DFT results

According to r²SCAN+rVV10, RhSnS [P2_1/c, #14] has an enthalpy of formation of -0.64 eV per atom.
At the RPBE level, the (100) face of ScHf6N8 [Fm-3m, #225] (slab: large) shows a RPBE-calculated hydrogen adsorption energy ΔE_H* of -0.45 eV, a RPBE-calculated sulfur adsorption energy ΔE_S* of -0.56 eV and a hydrogen adsorption energy minus sulfur adsorption energy calculated with the RPBE functional of 0.12 eV.
According to HSE06, Cu2P7 [C2/m, #12] has a theoretical direct gap E_g^dir of 1.28 eV.
At the r2SCAN level, Ti3TaC2N2 [R-3m, #166] shows a ρ of 7.76 g/cm^3, an energy above the convex hull of competing phases of 20 meV per atom, a cohesive energy of the solid of 7.26 eV per atom and a N(E_F) of 0.35 per eV per atom.
According to r²SCAN+U, orthorhombic Ca3Mn2O7 [Cmc2_1, #36] has a B_0 of 165 GPa.
At the r2SCAN level, the (001) surface of V2SiO5 [I41/amd] shows an E_surf of 1.38 J/m2.
At the r2SCAN level, B20 CoGe [P213] (no spin) shows a volume of 12.0 A^3/atom.
According to r2SCAN, Pd12Cu6Sb [R-3] has a volume of 14.2 A^3/atom.
At the HSE06 level, Sm2MgSe4 [Fd-3m, #227] (remark: 4f levels left out) shows a theoretical band-gap energy of 1.93 eV.
At the HSE06 level, ordered BeTe0.6Se0.4 [I-4m2, #119] shows a theoretical direct gap E_g^dir of 2.68 eV.
At the PBEsol level, the (21-30) face of Ti3Se4 [P6_3/m, #176] shows an E_surf of 0.86 J/m2.
At the r2SCAN level, Y2Ir2Si [C2/c, #15] shows an enthalpy of formation of -1.04 eV per atom.
At the r2SCAN level, Pd3S [Cmcm, #63] shows a shear modulus G of 42 GPa and an E-modulus of 114 GPa.
According to r2SCAN, the (01-15) face of Sc4P3Te [R-3m, #166] has a vacuum work function of 3.92 eV.
At the r2SCAN level, the (110) face of HeCa3Al2O6 [I4/mmm, #139] shows an E_surf of 1.17 J/m2.
At the r2SCAN level, the (131) face of Sc5TiN6 [C2/m, #12] shows a vacuum work function of 2.55 eV.
According to r2SCAN, the neutral Al vacancy in Al2VO5 [Cmcm, #63] has a total magnetic moment change ΔM upon vacancy formation of -3 μ_B.
At the r²SCAN, against HSE06's band edges level, a Mg self-interstitial in forsterite (Mg2SiO4) [Pnma, #62] shows an E_C − E_D of 0.30 eV and a distance of the deepest charge transition level from the closer band edge of 0.96 eV.
At the r2SCAN level, Ca3Nb2O8 [R-3m, #166] shows an enthalpy of formation of -3.15 eV per atom.
At the r2SCAN level, ZrFe3Co3Ga6 [P-1, #2] (remark: 28% if the elements aren't told apart) shows a fractional area of the dominant set of symmetry-equivalent faces on the Wulff polyhedron of 19 %.
According to r2SCAN, the (11-20) face of NbAs [P-6m2, #187] has an E_surf of 2.06 J/m2.
At the r2SCAN level, the (201) face of ScZr4N4 [C2/m, #12] shows an E_surf of 1.79 J/m2.
According to PBEsol, the (010) surface of Mo2IrB2 [Pnnm] has an E_surf of 3.12 J/m2.
At the HSE06 level, Sr3Nb2O7 [I4/mmm, #139] shows a net magnetic moment μ of 0.03 μB/atom.
According to DD-r²SCANH with spin-orbit coupling, TlAlSe2 [I4/mcm, #140] has a theoretical band-gap energy of 1.22 eV.
According to HSE06, PbZrO4 [P2/c, #13] has a theoretical direct gap E_g^dir of 3.48 eV and a theoretical E_g (with SOC) of 3.34 eV.
According to r2SCAN, the (10-14) face of Zn2ScSbO6 [R3, #146] (remark: may be polar) has an E_surf of 1.73 J/m2.
At the r2SCAN level, CaAu10Zn2 [Fmmm, #69] shows an enthalpy of formation of -0.27 eV per atom.
According to r2SCAN, Ba2UO2(PO4)2 [C2/m, #12] has a net magnetic moment μ of 0.00 μB/atom.
At the r2SCAN level, the (10-10) surface of Sr7Ag3 [P63mc] shows an E_surf of 0.43 J/m2.
At the RPA, on RPBE's structures level, the (100) surface of SrCuSb2 [Pnma] (sites: 1) shows an OH adsorption energy E_ads calculated within the random-phase approximation (RPA) of -0.92 eV.
According to r2SCAN, Ag5Hg4P8Cl5 [C2/m] has a ρ of 6.00 g/cm^3, an energy above the convex hull of competing phases of -20 meV per atom and a cohesive energy of the solid of 2.64 eV per atom.